Task: estimate the DFT (r2SCAN) result for Y₂VBiO₈ (yttrium vanadium bismuth oxide) (space group I4̄m2).
Answer: minimum optical phonon frequency ω_min at the Γ point (imaginary modes negative) 41.69 cm⁻¹

Q: What does DFT (r2SCAN) give for the Hf-Ti-Zn-In compound HfTiZnIn (space group P4mm) (+2.4% (001) biaxial strain)?
A: The minimum optical phonon frequency ω_min at the Γ point (imaginary modes negative) is 99.30 cm⁻¹.

Task: estimate the hybrid DFT (HSE06) result for SnSTe (space group I2₁2₁2₁) (uniaxial strain ε = -2% along [100]).
Answer: minimum optical phonon frequency ω_min at the Γ point (imaginary modes negative) 13.86 cm⁻¹

Task: estimate the PET-OMAD-S (machine-learned potential) result for In₂AgAsSe₂ (space group I4̄m2).
Answer: minimum optical phonon frequency ω_min at the Γ point (imaginary modes negative) 37.30 cm⁻¹

Q: What does DFT (r2SCAN) give for Ga3AlN3Sb (space group Cm) (+2.4% biaxial strain in the (001) plane)?
A: The minimum optical phonon frequency ω_min at the Γ point (imaginary modes negative) is 112.1 cm⁻¹.

Task: estimate the PET-OMAD-S+D3(BJ) (machine-learned potential) result for PbBrI (space group R-3m).
Answer: minimum optical phonon frequency ω_min at the Γ point (imaginary modes negative) 19.76 cm⁻¹

Task: estimate the SevenNet-l3i5 (machine-learned potential) result for HgCd4SeTe4 (space group R3m) (+1.5% biaxial strain in the (0001) plane, other dimensions held).
Answer: minimum optical phonon frequency ω_min at the Γ point (imaginary modes negative) 18.83 cm⁻¹

Q: What does GFN1-xTB (tight binding) give for InGaAl₃P₅ (indium gallium aluminum phosphide) (space group R3m)?
A: The minimum optical phonon frequency ω_min at the Γ point (imaginary modes negative) is 44.66 cm⁻¹.